First-principles data

Task: estimate the r2SCAN meta-GGA result for W3Al5B [Cmcm].
Answer: magnetization M 0.00 μB/atom

Q: What does r2SCAN meta-GGA give for Sc6Pd7Al17 [Fm-3m]?
A: The cell volume per atom is 16.2 Å3/atom.

Q: What does r2SCAN meta-GGA give for the (3 1 1) face of Mg2 O4 Pb1 [#227]?
A: The specific surface energy is 1.54 J m-2.

Q: What does r2SCAN+rVV10 give for Ga5 Sr1 Y4 [#63]?
A: The surface energy of the most stable facet and termination is 0.40 J m-2 and the work function ϕ of the energetically favoured termination of the easiest-to-form crystal face is 2.43 eV.